Computed values

Formula, Symmetry, System, Functional, Result, measured
W4S3Se5, Pm, +0.8% biaxial strain in the (001) plane, rev-vdW-DF2, directional harmonic mean hole mass ⟨1/m_h*⟩⁻¹ 0.774 m0; ΔE vs. the undeformed cell 1.800 meV per atom; mean in-plane stress (negative in compression) 1.925 GPa, -
Be2CdTe3, "I4/mmm, No. 139", -, HSE06, ΔH_f 0.03 eV per atom, -
Y5Zr3N8, "R-3m, No. 166", -, HSE06, calculated band gap 0.00 eV, -
PbCd2SeTe2, "P3m1, No. 156", at 1 GPa, r2SCAN, V/N 35.6 Å³/atom, -
Mo2W2PdPt7, "Pmm2, No. 25", "+1.5% biaxial strain in the (001) plane, other dimensions held", BEEF-vdW, DOS within ~0.4 eV of E_F 0.606 states/eV per atom, -
scrutinyite-type SnO2, -, -2.4% uniaxial strain along [001], HSE06, strong-absorption onset (α = 10 μm⁻¹) 5.231 eV; optical reflectance for 589 nm light 9.614 %; index of refraction at 589 nm 1.899; 589 nm extinction coefficient 0.000; index of refraction at 193 nm 2.136; 193 nm extinction coefficient 0.296, "unstrained SnO2 (rutile, P42/mnm): refractive index 2 (approximate)"
PbCdSTe, "R3m, No. 160", -, HSE06, unit cell dimension a 4.252 angstrom; unit-cell parameter c 41.52 angstrom; density ρ 7.343 g/cm3; average nearest-neighbour interatomic distance 2.948 angstrom; shortest Cd–neighbor distance in the first coordination shell 2.810 angstrom; d_max from Cd to its first coordination shell 3.044 angstrom, -
TiAu6Pb, "C2/m, No. 12", -, PBEsol, V/N 18.5 Å³/atom, -
Ni2CuSn, P4/mmm, on the lattice of Pd2CuSn, LDA (VWN), net magnetization 0.00 μB/atom, -
SrCrF6, "Fm-3m, No. 225", -, SCAN+rVV10, DOS within ~0.2 eV of E_F 0.971 states/eV per atom; spin polarization near the Fermi level 100 %; max. atomic spin moment m_s 1.983 Bohr magnetons, -
double perovskite Pb2FeMoO6, -, on the lattice of Ba2FeMoO6, PBEsol, DOS within ~0.2 eV of E_F 0.210 states/eV per atom; spin polarization near the Fermi level -99.26 %; max. atomic spin moment m_s 3.715 Bohr magnetons, -
Mg2ZrPbO6, "R3, No. 146", +1% biaxial strain in the (0001) plane, r2SCAN, effective mass of electrons 0.58 m0, -